Computed values

At the ωB97M-V//r²SCAN+rVV10 level, (cyclopentadienyl)tris(dimethylamido)hafnium adsorbed on a full inhibitor layer of butanethiol (bound by BuSH + OH* → C4H9S* + H2O; 3.3 per nm²), less one molecule per cell, on amorphous HfO2 film surface with an areal OH density of 6.7/nm² (1.19 nm² of surface per supercell) (remark: not checked against measurements; one patch of a glass that a learned potential made) shows an E_ads of the molecule (negative = bound) of -0.90 eV. According to HISS, As on N's site next to a vacancy of Ga in wurtzite GaN [P63mc] (net spin 1 μB at charge 0 and 0 μB at charge -1) (remark: the same atoms are lower as another defect; it has rearranged away from the named sites; other motions may carry the capture; the carrier moves to other atoms on the way, and a lower barrier may exist; one vibration describes it poorly; one charge is never the lowest (negative U); such barriers missed their lab check, and real ones can be far lower) has a nonradiative hole capture barrier in the Marcus approximation, charge state -1 before capture of 0.46 eV. According to rev-vdW-DF2, dissociation of adsorbed CH2CN into CHCN* and H* on Al-terminated RuAl(100) (remark: this method missed its lab check) has a forward barrier E_a,fwd, referenced to the adsorbed reactant of 1.50 eV. At the HSE06 level, O_i defect in amorphous In-Ga-Zn oxide, cation ratio In:Ga:Zn = 2:1:3 (at a site where it rests at charge 0 as a peroxide ion, with O bonded to Ga at 1.91 Å, In at 2.38 Å, and O bonded to Zn at 2.01 Å, Zn at 2.02 Å, Zn at 2.15 Å, Fermi level at the conduction band minimum, against ½O2) (remark: a learned potential made the glass; not checked against measurements, and a related check on crystals missed; one site in one model) shows a formation energy at charge 0 of 0.96 eV. At the r2SCAN level, polar orthorhombic (Pca21) HfO2 with Ca on 3.12% of the cation sites and compensating vacancies on 1.56% of the O sites ((001) film at +1% biaxial strain, one quasi-random Hf31CaO63 cell, uniform polarization reversal with the polar and spacer layers swapping roles) (remark: the same calculation in r2SCAN+rVV10 missed its lab check; real films switch at far lower fields) shows a theoretical intrinsic coercivity from the steepest slope of the polarization-reversal path, forward of 25.2 MV/cm and an intrinsic E_c from the steepest slope of the path (backward) of 18.4 MV/cm. According to rev-vdW-DF2, the band of the bend of NH bonded to two Si (mixed with the umbrella of CH3 bonded to Si; one mode per cell) at the reacting site after the step N-H* + SiMe3(NMe2) → N-SiMe2(NMe2)* + CH4 on β-Si3N4(0001) with surface densities of 6.0 nm⁻² for NH2 and 6.0 nm⁻² for NH (computational cell 1.5 nm² in area) (remark: not checked against measurements; the product may have lower forms) has an integrated IR absorption intensity per cell, polarised along the surface normal of 75 km/mol. At the scalar-relativistic LDA level, a pair of neutral He and Rb atoms in vacuum (head-on impact, CM-frame energies, lowest electronic state obtained) (remark: not checked against measurements) shows a r_min at 1000 eV of 0.2451 Å and a r_min at 3000 eV of 0.1395 Å. At the optB88-vdW//rev-vdW-DF2 level, acac adsorbed on Co/Si-terminated CoSi(100) precovered with 15.4 Si per nm² (1.56 nm² cell, acac: acetylacetonate) (remark: the same calculation in rev-vdW-DF2 missed its lab check on clean surfaces; the surface itself rearranges; an adsorbed state may be short-lived; the layer is metastable; the clean surface's cell may differ in width) shows a shift in adsorption energy vs. the clean surface (positive if weaker) of -0.08 eV.